DFT results

With r2SCAN, we obtain for Cd₂MgS₃ in No. 8 a length of lattice vector a of 15.13 Å, a b lattice parameter of 4.116 Å and a c-axis lattice parameter of 9.763 Å.
With r2SCAN, we obtain for the Na(Sr) defect in SnRh₃Sr₂ in No. 166 (substitution level 1/8) a length of lattice vector a of 5.755 Å, a c-axis lattice parameter of 12.73 Å, an average of the 16 shortest interatomic distances from the doping site of 3.275 Å and an atomic volume change ΔΩ/Ω0 of -1.388 %.
With r2SCAN, we obtain for CoMn₂B₂ in No. 65 a length of lattice vector a of 2.936 Å, a b lattice parameter of 10.56 Å and a c-axis lattice parameter of 2.960 Å.
Calculations on the Ti(V) defect in W₂V in No. 139 (substitution level 1/9) with r2SCAN yield a length of lattice vector a of 3.112 Å, a c-axis lattice parameter of 9.299 Å, an average of the 8 shortest interatomic distances from the doping site of 2.706 Å and an atomic volume change ΔΩ/Ω0 of 0.631 %.
Calculations on the Si(Al) defect in Al₂Ga₂In₃As₇ in No. 119 (substitution level 1/4) with r2SCAN yield a length of lattice vector a of 4.150 Å, a c-axis lattice parameter of 40.93 Å, an average of the 4 shortest interatomic distances from the doping site of 2.428 Å and an atomic volume change ΔΩ/Ω0 of 0.178 %.
Calculations on NbTa₄Hf₃C₈ in No. 8 with r2SCAN yield a length of lattice vector a of 5.539 Å, a b lattice parameter of 3.198 Å and a c-axis lattice parameter of 21.01 Å.
With r2SCAN, we obtain for Fe substituting for In (site 3 of 6) in In3PAs2 in Pm (16.7% Fe) a length of lattice vector a of 7.282 Å, a b lattice parameter of 4.217 Å, a c-axis lattice parameter of 10.29 Å, an average of the 4 shortest interatomic distances from the doping site of 2.429 Å and an atomic volume change ΔΩ/Ω0 of -4.334 %.
Calculations on AlNiCo₂ in No. 160 with PBEsol yield a length of lattice vector a of 2.562 Å and a c-axis lattice parameter of 47.08 Å.
With r2SCAN, we obtain for the Ba(K) defect (9-fold site) in Ruddlesden-Popper Ni₂K₃F₇ (substitution level 1/6) (remark: not the ground state) a length of lattice vector a of 4.078 Å, a c-axis lattice parameter of 20.99 Å, an average of the 9 shortest interatomic distances from the doping site of 2.757 Å and an atomic volume change ΔΩ/Ω0 of 3.415 %.
Calculations on the P(C) defect in Ti₄SiC₂S in No. 187 (substitution level 1/8) with r2SCAN yield a length of lattice vector a of 3.169 Å, a c-axis lattice parameter of 12.02 Å, an average of the 6 shortest interatomic distances from the doping site of 2.309 Å and an atomic volume change ΔΩ/Ω0 of 3.042 %.
With r2SCAN, we obtain for HfNb2TiO8 in Pm a length of lattice vector a of 6.537 Å, a b lattice parameter of 4.014 Å and a c-axis lattice parameter of 8.361 Å.
In the lab, Ti4O5 (I4/m) shows a = 6.594 Å (ordered tetragonal superstructure, long annealed at 700 and 400 C). Calculations on Ti₄O₅ in No. 87 with r2SCAN yield a length of lattice vector a of 6.612 Å, a c-axis lattice parameter of 4.152 Å, a theoretical density of 4.967 g cm⁻³, a ⟨dNN⟩ of 2.039 Å and a minimum nearest-neighbour distance of 2.006 Å.
Calculations on the In(Si) defect in Zn₂PdLaSi in No. 44 (20% In doping) with r2SCAN yield a length of lattice vector a of 4.334 Å, a b lattice parameter of 4.395 Å, a c-axis lattice parameter of 10.14 Å, an average of the 5 shortest interatomic distances from the doping site of 2.723 Å and an atomic volume change ΔΩ/Ω0 of 2.655 %.
When ZnSe (F-43m) is measured, the density is 5.26 g/cm³ (theoretical density). With r2SCAN, we obtain for zinc selenide in No. 59 a length of lattice vector a of 4.008 Å, a b lattice parameter of 12.39 Å, a c-axis lattice parameter of 5.934 Å, a theoretical density of 4.882 g cm⁻³, a ⟨dNN⟩ of 2.436 Å and a minimum nearest-neighbour distance of 2.426 Å.
Calculations on the Cr(Ti) defect (site 4 of 5) in Ti₅ZrHf₂N₈ in No. 160 (6.67% Cr doping) with PBEsol yield a length of lattice vector a of 3.063 Å, a c-axis lattice parameter of 59.77 Å, an average of the 6 shortest interatomic distances from the doping site of 2.103 Å and an atomic volume change ΔΩ/Ω0 of -0.348 %.
With r2SCAN, we obtain for Sn₆CaSr in No. 166 a length of lattice vector a of 6.828 Å, a c-axis lattice parameter of 34.12 Å, a theoretical density of 6.076 g cm⁻³, a ⟨dNN⟩ of 3.178 Å and a minimum nearest-neighbour distance of 3.053 Å.